Computed values

vdW-DF2 predicts that a sheet of VSn2PtS8 (P2) (2 layers) has a net moment of 0.08 μB/atom.

PBE+D3(BJ) gives monoclinic Ti2Cl3IBr2 (Pm) a net moment of 0.03 μB/atom.

GGA-PBE predicts that the (11-20) surface of NiFe (R-3m) (8.7 Å film) has a net moment of 1.72 μB/atom.

DFT-LDA predicts that orthorhombic MnNiP (Pnma) has a net moment of 0.58 μB/atom.

GGA-PBEsol predicts that the orthorhombic Co2Cu2Al (110) surface (Imm2) (4.1 Å thin film) has a net moment of 0.59 μB/atom.

GGA-PBE predicts that the (11-20) surface of CoCu (P-6m2) (6.1 Å film) has a net moment of 0.84 μB/atom.

GGA-PBE gives the (100) surface of LiMnAsO4 (I-4) (7.5 Å film) a net moment of 0.71 μB/atom.

GGA-PBEsol predicts that MgCd2Co3O6 (Cm) has a net moment of 0.76 μB/atom.

r²SCAN gives cubic FePb2TaO6 (Fm-3m) a net moment of 0.50 μB/atom.

DFT-LDA predicts that the hexagonal Mn3Ga (0001) surface (P6_3/mmc) (4.0 Å thin film) has a net moment of 0.19 μB/atom.

r²SCAN predicts that tetragonal CoCuAl2 (P4/mmm) has a net moment of 0.15 μB/atom.

GGA-PBEsol predicts that orthorhombic Fe3Ni5 (Amm2) has a net moment of 1.33 μB/atom.

r²SCAN predicts that Heusler VMn2Al (remark: doubtful) has a net moment of 0.50 μB/atom. In the lab, it shows a saturation moment per atom of 0.5 μB (L2_1 Heusler).

vdW-DF2 gives the cubic Cr (001) surface (Im-3m) (4.2 Å thin film) (remark: doubtful) a net moment of 1.29 μB/atom.

r²SCAN gives orthorhombic FeNiB (Ima2) a net moment of 0.89 μB/atom.

GGA-PBE predicts that a (110)-cut slab of Nb (approximately 12 Å thick, with V on the outermost Nb sites) has a net moment of 0.59 μB/atom.

GGA-PBE gives the trigonal FeCo2 (0001) surface (P-3m1) (6.2 Å thin film) a net moment of 2.03 μB/atom.

GGA-PBEsol predicts that the monoclinic IrCo (001) surface (C2/m) (17.3 Å thin film) (remark: doubtful) has a net moment of 0.64 μB/atom.

PW91 gives HfTiV2O8 (Pm) a net moment of 0.17 μB/atom.

GGA-PBEsol gives rhombohedral CoPd (R-3m) a net moment of 1.09 μB/atom. In the lab, CoPd (Fm-3m) shows a saturation moment per atom of 1.16 μB (extrapolated to 0 K and infinite field, magnetic induction).

GGA-PBE predicts that the rhombohedral LiMnS2 (11-20) surface (R-3m) (3.5 Å thin film) (remark: not the ground state) has a net moment of 1.00 μB/atom.

DFT-LDA predicts that the (110) surface of Fe2CoNi (P4/mmm) (8.1 Å film) has a net moment of 1.95 μB/atom.

GGA-PBE predicts that a (100) film of MnVO4 (about 10 Å thick ({110} on the underlying tetragonal axes), with S for the outermost O) has a net moment of 0.67 μB/atom.

GGA-PBE gives Li2VCoP2 (P-4m2) a net moment of 0.15 μB/atom.

BLYP gives L12 FeNi3 (Pm-3m) a net moment of 1.17 μB/atom. Experimentally, FeNi3 (Pm-3m) has a saturation moment per atom of 1.2 μB (Cu3Au type, 0 K, ordered state).

GGA-PBEsol predicts that B2 NiMn (Pm-3m) has a net moment of 2.15 μB/atom.

DFT-LDA gives Ag3Cr3SeS2Te3 (Cm) a net moment of 0.75 μB/atom.

GGA-PBEsol predicts that the monoclinic PdNi2 (001) surface (C2/c) (8.4 Å thin film) has a net moment of 0.59 μB/atom.

GGA-PBEsol predicts that the (001) surface of Co2Ni3 (Immm) (12.2 Å film) has a net moment of 1.07 μB/atom.

GGA-PBEsol gives a (001) film of PtNi2 (about 12 Å thick ({110} on the underlying cubic axes)) a net moment of 0.58 μB/atom.

GGA-PBEsol predicts that the (001) surface of YCrO3 (Pnma) (7.8 Å film) (remark: not the ground state) has a net moment of 0.60 μB/atom.

GGA-PBE predicts that PrAlO3 (R-3c) has a net moment of 0.40 μB/atom.